DFT results

Crystal & Space group & Method & Formation energy [eV/atom] & lab value \\
\hline
Sr$_{3}$InIrO$_{6}$ & R$\bar{3}$c & DFT (r2SCAN) & -2.33 & - \\
Ca$_{2}$Ni$_{12}$As$_{7}$ & P$\bar{6}$ & DFT (r2SCAN) & -0.49 & - \\
AgMgF$_{3}$ & R$\bar{3}$c & r²SCAN+rVV10 & -2.80 & - \\
Mg$_{2}$Pt$_{2}$Ga & Immm & DFT (r2SCAN) & -0.84 & - \\
AgOCN & P2$_{1}$/m & optB86b-vdW & -0.27 & formation enthalpy -0.229 eV/atom (cyanate, 298 K) \\
Y$_{3}$Ag & Pnma & r²SCAN+rVV10 & -0.13 & - \\
HfAl$_{2}$ & Fd$\bar{3}$m & DFT (r2SCAN) & -0.51 & - \\
FeCo$_{6}$ & R$\bar{3}$ & r²SCAN+rVV10 & 0.00 & - \\
Ni$_{4}$Ga$_{3}$Ge & R3 & DFT (r2SCAN) & -0.36 & - \\
CuIn$_{3}$P$_{2}$Te$_{2}$ & P$\bar{4}$m2 & r²SCAN+rVV10 & -0.33 & - \\
SmCuIn$_{2}$ & Cmcm & DFT (r2SCAN) & -0.46 & - \\
CdInPS & Pmn21 & DFT (r2SCAN) & -0.58 & - \\
TlPbPS$_{4}$ & Pnma & r²SCAN+rVV10 & -0.55 & - \\
Cu2HgSiS4 & I-42m & r²SCAN+rVV10 & -0.50 & - \\
HoFe3Ge2 & P6_3/mmc, No. 194 & DFT (r2SCAN) & -0.38 & - \\
GdNi$_{7}$O$_{12}$ & Im$\bar{3}$ & DFT (r2SCAN) & -1.39 & - \\